First-principles data

gas-phase ion-pair formation e⁻ + Mo(vinyl)F5 → Mo(vinyl)F4⁺ + F⁻ + e⁻ by r2SCAN-D4//ωB97X-D3(BJ) (remark: not checked against measurements) => thermochemical threshold energy at 0 K 9.02 eV
gas-phase dissociative ionization e⁻ + AlCl3(NCMe) → AlCl3⁺ + MeCN + 2 e⁻, NCMe: acetonitrile by CCSD(T)//ωB97X-D3(BJ) (remark: not checked against measurements) => thermochemical threshold energy at 0 K 12.76 eV